[LDA (VASP, on a learned potential's structure, mesh ang: 32)] Ru (10-11) grain boundary with substitutional S at the tight site: segregation energy per defect = -1.33 eV, boundary energy = -0.99 J/m²
[r²SCAN (our DFT code, on a learned potential's structure, grain ang: 16, mesh ang: 32, relaxed ang: 11)] S-doped Mo Σ27(552) grain boundary (interstitial site 1): segregation energy per defect = -2.60 eV, boundary energy = 1.07 J/m²
[r²SCAN (VASP, on a learned potential's structure, cutoff ev: 450, mesh ang: 32, semicore: True)] a (11-22) grain boundary in Ru with O in hole 2: segregation energy per defect = -0.16 eV
[r²SCAN (VASP, on a learned potential's structure, cutoff ev: 450, mesh ang: 32, semicore: True)] Σ11(113) GB in Rh with interstitial O at site 1: segregation energy per defect = -1.10 eV, boundary energy = -0.99 J/m²
[PET-MAD (a learned potential, grain ang: 14, relaxed ang: 9)] Σ3 (110) twist boundary in copper with interstitial sulfur at position 1: segregation energy per defect = -0.42 eV, excess volume = 0.851 Å
[r²SCAN] Ru (10-11) GB in a 2× supercell with C at both interstitial site 3 and the large-volume substitutional site: segregation energy per defect = -0.19 eV, boundary energy = 0.34 J/m², excess volume = 0.644 Å
[r²SCAN (VASP, on a learned potential's structure, cutoff ev: 450, mesh ang: 32)] a Σ5(310) grain boundary in Cu with O in hole 1 and O in hole 2 and O in hole 3: segregation energy per defect = -1.20 eV
[r²SCAN] vacancy-containing Σ3(111) Mo grain boundary (large-volume atomic site vacant): segregation energy per defect = -3.01 eV, excess volume = 0.274 Å